Computed values

Calculations on a substitutional Ru impurity at the Ti site in rutile (TiO2) (charge 0, spin 1, about D2h symmetry, nucleus: O with 1 Ru at 1.95 Å and 2 Ti at 1.99 Å, 1.95 Å from the atom with the most spin, mean of 2 alike) with hybrid DFT (HSE06) yield a smallest-magnitude principal value of the ¹⁷O hyperfine tensor of -1.62 MHz, an intermediate-magnitude principal value of the ¹⁷O hyperfine tensor of 7.89 MHz, a ¹⁷O A-tensor eigenvalue of largest magnitude of -9.11 MHz and a core-polarisation term of the isotropic ¹⁷O HFCC of 6.24 MHz.
Calculations on a substitutional Li impurity at the Zn site paired with a substitutional Ag impurity at the Zn site in ZnO (charge 0, spin 1, about Cs symmetry, nucleus: O with 2 Zn at 1.98 Å, 1 Li at 2.05 Å and 1 Ag at 2.10 Å, 2.1 Å from the atom with the most spin) with hybrid DFT (HSE06) yield a smallest-magnitude principal value of the ¹⁷O hyperfine tensor of 10.4 MHz, an intermediate-magnitude principal value of the ¹⁷O hyperfine tensor of 17.1 MHz, a ¹⁷O A-tensor eigenvalue of largest magnitude of -97.6 MHz and a core-polarisation term of the isotropic ¹⁷O HFCC of 35.0 MHz.
Calculations on an interstitial Cu atom paired with a substitutional Ga impurity at the Al site in α-Al2O3 (charge +3, spin 1, about C1 symmetry, nucleus: O with 4 Al at 1.91 to 2.13 Å and 1 Cu at 1.92 Å, 1.92 Å from the atom with the most spin) with hybrid DFT (HSE06) yield a smallest-magnitude principal value of the ¹⁷O hyperfine tensor of -3.85 MHz, an intermediate-magnitude principal value of the ¹⁷O hyperfine tensor of -3.92 MHz, a ¹⁷O A-tensor eigenvalue of largest magnitude of -48.1 MHz and a core-polarisation term of the isotropic ¹⁷O HFCC of 11.6 MHz.
Calculations on a substitutional Re impurity at the Ga site in InGaZnO4 (P2/m, monoclinic) (Ga and Zn ordered in rows, charge +2, spin 1, about Cs symmetry, nucleus: O with 1 Re at 1.81 Å and 2 Zn at 2.08 Å, 1.81 Å from the atom with the most spin) with hybrid DFT (HSE06) yield a smallest-magnitude principal value of the ¹⁷O hyperfine tensor of 6.63 MHz, an intermediate-magnitude principal value of the ¹⁷O hyperfine tensor of 7.06 MHz, a ¹⁷O A-tensor eigenvalue of largest magnitude of -25.0 MHz and a core-polarisation term of the isotropic ¹⁷O HFCC of 5.82 MHz.
Calculations on a substitutional B impurity at the Mg site paired with a substitutional Al impurity at the Mg site in MgO (charge +1, spin 1/2, about Cs symmetry, nucleus: O with 1 Al at 1.91 Å and 4 Mg at 1.99 to 2.17 Å, 2.76 Å from the atom with the most spin, mean of 2 alike) with hybrid DFT (HSE06) yield a smallest-magnitude principal value of the ¹⁷O hyperfine tensor of -37.8 MHz, an intermediate-magnitude principal value of the ¹⁷O hyperfine tensor of -37.9 MHz, a ¹⁷O A-tensor eigenvalue of largest magnitude of -51.0 MHz and a core-polarisation term of the isotropic ¹⁷O HFCC of 2.71 MHz.
With hybrid DFT (HSE06), we obtain for a substitutional Y impurity at the Hf site paired with a substitutional Al impurity at the Hf site in monoclinic HfO2 (P21/c, monoclinic) (charge -1, spin 1/2, about C1 symmetry, nucleus: O with 3 Hf at 2.04 to 2.13 Å, 4.9 Å from the atom with the most spin) (remark: this charge is never the stable one) a smallest-magnitude principal value of the ¹⁷O hyperfine tensor of -0.53 MHz, an intermediate-magnitude principal value of the ¹⁷O hyperfine tensor of -0.63 MHz, a ¹⁷O A-tensor eigenvalue of largest magnitude of -7.93 MHz and a core-polarisation term of the isotropic ¹⁷O HFCC of 1.88 MHz.
Calculations on a substitutional La impurity at the Zr site paired with a substitutional La impurity at the Zr site in ZrSiO4 (I41/amd, tetragonal) (charge +2, spin 2, about C2 symmetry, nucleus: O with 1 Si at 1.66 Å, 1 Zr at 2.15 Å and 1 La at 2.73 Å, 5.14 Å from the atom with the most spin, mean of 2 alike) with hybrid DFT (HSE06) (remark: the defect's images may have set the spin's place) yield a smallest-magnitude principal value of the ¹⁷O hyperfine tensor of 4.01 MHz, an intermediate-magnitude principal value of the ¹⁷O hyperfine tensor of 4.42 MHz, a ¹⁷O A-tensor eigenvalue of largest magnitude of -56.5 MHz and a core-polarisation term of the isotropic ¹⁷O HFCC of 17.1 MHz.
With hybrid DFT (HSE06), we obtain for N on O's site next to N on O's site in HfSiO4 (I41/amd) (charge -1, spin 1/2, about C1 symmetry, nucleus: O with 1 Si at 1.62 Å and 2 Hf at 2.18 to 2.23 Å, 2.85 Å from the atom with the most spin) (remark: this charge is never the stable one) a smallest-magnitude principal value of the ¹⁷O hyperfine tensor of -5.37 MHz, an intermediate-magnitude principal value of the ¹⁷O hyperfine tensor of -5.46 MHz, a ¹⁷O A-tensor eigenvalue of largest magnitude of -13.1 MHz and a core-polarisation term of the isotropic ¹⁷O HFCC of 1.80 MHz.
Calculations on Co on Hf's site in HfZrO4 (Pc) (polar orthorhombic phase, Hf and Zr in alternate (001) planes, charge +1, spin 1, about C1 symmetry, nucleus: O with 1 Co at 1.85 Å and 2 Zr at 2.09 to 2.21 Å, 1.85 Å from the atom with the most spin) with hybrid DFT (HSE06) (remark: a lower, rearranged state exists; the ground state is unsure) yield a smallest-magnitude principal value of the ¹⁷O hyperfine tensor of -3.72 MHz, an intermediate-magnitude principal value of the ¹⁷O hyperfine tensor of 9.27 MHz, a ¹⁷O A-tensor eigenvalue of largest magnitude of -17.3 MHz and a core-polarisation term of the isotropic ¹⁷O HFCC of -0.33 MHz.
With hybrid DFT (HSE06), we obtain for a substitutional Co impurity at the Ge site in rutile GeO2 (P42/mnm, tetragonal) (charge 0, spin 1/2, about D2h symmetry, nucleus: O with 3 Ge at 1.86 to 1.91 Å, 3.46 Å from the atom with the most spin, mean of 4 alike) a smallest-magnitude principal value of the ¹⁷O hyperfine tensor of -0.10 MHz, an intermediate-magnitude principal value of the ¹⁷O hyperfine tensor of 0.28 MHz, a ¹⁷O A-tensor eigenvalue of largest magnitude of 0.89 MHz and a core-polarisation term of the isotropic ¹⁷O HFCC of 0.05 MHz.
With hybrid DFT (HSE06), we obtain for an interstitial Na atom paired with a substitutional Al impurity at the Si site in alpha-quartz SiO2 (P3221, trigonal) (charge -1, spin 1/2, about C1 symmetry, nucleus: O with 2 Si at 1.59 to 1.73 Å and 1 Na at 2.43 Å, 1.73 Å from the atom with the most spin) (remark: this charge is never the stable one) a smallest-magnitude principal value of the ¹⁷O hyperfine tensor of -24.1 MHz, an intermediate-magnitude principal value of the ¹⁷O hyperfine tensor of -24.3 MHz, a ¹⁷O A-tensor eigenvalue of largest magnitude of -32.0 MHz and a core-polarisation term of the isotropic ¹⁷O HFCC of 1.37 MHz.
With hybrid DFT (HSE06), we obtain for a substitutional N impurity at the O site paired with a substitutional Ga impurity at the In site in bixbyite In2O3 (Ia-3, cubic) (charge +2, spin 1/2, on the In site with 6 O at a mean 2.19 Å, about C1 symmetry, nucleus: O with 1 Ga at 2.05 Å and 3 In at 2.16 to 2.20 Å, 2.92 Å from the atom with the most spin) a smallest-magnitude principal value of the ¹⁷O hyperfine tensor of -4.53 MHz, an intermediate-magnitude principal value of the ¹⁷O hyperfine tensor of -4.60 MHz, a ¹⁷O A-tensor eigenvalue of largest magnitude of -14.6 MHz and a core-polarisation term of the isotropic ¹⁷O HFCC of 2.54 MHz.